Calculated properties

DFT-PBEsol run on Na-La-Pb compound NaLa₆Pb (No. 123) finished: elastic shear modulus = 12 GPa, Young's modulus (Y) = 33 GPa
DFT-r2SCAN run on Sr-Ca compound SrCa₂ (No. 71) finished: elastic shear modulus = 8 GPa, Young's modulus (Y) = 20 GPa
r²SCAN+U run on barium chromium vanadium oxide (BaCr₂VO₆) (No. 12) finished: elastic shear modulus = 38 GPa, Young's modulus (Y) = 104 GPa
r²SCAN+rVV10 run on Ta-Ru-Cd-Sn compound Ta₂Ru₄CdSn (No. 141) finished: elastic shear modulus = 123 GPa, Young's modulus (Y) = 316 GPa
DFT-r2SCAN run on scandium hafnium nitride (Sc₅Hf₂N₇) (No. 12) finished: elastic shear modulus = 183 GPa, Young's modulus (Y) = 435 GPa
r²SCAN+rVV10 run on Ba4Al4Si3As (P-6m2) finished: elastic shear modulus = 37 GPa, Young's modulus (Y) = 91 GPa
DFT-r2SCAN run on Re-Ru-Ir compound Re₂RuIr (No. 187) finished: elastic shear modulus = 213 GPa, Young's modulus (Y) = 539 GPa
DFT-r2SCAN run on Ba7Sr2Al6O18 (Pnnm) finished: elastic shear modulus = 50 GPa, Young's modulus (Y) = 128 GPa
r²SCAN+D4 run on WMoS4 (Pmma) finished: elastic shear modulus = 39 GPa, Young's modulus (Y) = 96 GPa
DFT-r2SCAN run on ScTi2N3 (P-3m1) finished: elastic shear modulus = 196 GPa, Young's modulus (Y) = 472 GPa
r²SCAN+rVV10 run on ordered Hg₀.₂₅Zn₀.₇₅Se (No. 31) finished: elastic shear modulus = 24 GPa, Young's modulus (Y) = 64 GPa
DFT-r2SCAN run on strontium magnesium nickel hydride (SrMgNiH₄) (No. 198) finished: elastic shear modulus = 33 GPa, Young's modulus (Y) = 81 GPa